HSEsol run on Na2CuCl3 (space group I4/mmm) finished: calculated minimum direct band gap = 3.763 eV
r²SCAN run on Hg1 Se2 Sn1 Te2 Zn2 (space group P1, No. 1) finished: calculated minimum direct band gap = 1.453 eV
OFR2 run on Ge1 O8 Pb5 (space group P-1, No. 2), biaxial ε∥ = -2%, (001) plane finished: calculated minimum direct band gap = 2.547 eV
HSE run on SrTa4O11 (space group P6322), at 8 GPa finished: calculated minimum direct band gap = 5.363 eV
LC-ωPBE run on Br1 Cs1 Ge1 O6 (space group P312, No. 149), constrained to the CsGeO6I lattice finished: calculated minimum direct band gap = 8.660 eV
DD-r²SCANH run on Sr3ZnO4 (space group Amm2), on the lattice of Ba3ZnO4 finished: calculated minimum direct band gap = 4.091 eV, median optical transition energy E_med = 9.868 eV
GGA-PBEsol run on C5 Fe1 O5 (space group C2/c, No. 15), at a pressure of 3 GPa finished: calculated minimum direct band gap = 3.486 eV
PBEsol0 run on Ca1 Cl6 Rb1 Sb1 (space group P312, No. 149) finished: calculated minimum direct band gap = 5.137 eV
HSE run on Sb2 Si1 Zn1 (space group Pna21, No. 33) finished: calculated minimum direct band gap = 1.023 eV
GW (G0W0 from PBEsol) run on Mg8SSe7 (space group P3m1), -4.5% biaxial strain in the (0001) plane, other dimensions held finished: calculated minimum direct band gap = 4.320 eV
HSE run on Au1 Bi1 Na2 (space group Cmcm, No. 63) (remark: doubtful) finished: calculated minimum direct band gap = 0.743 eV
HSE06@PBE run on lithium iodate (space group P63, No. 173), [0001] axis strained uniaxially by +1% finished: calculated minimum direct band gap = 4.934 eV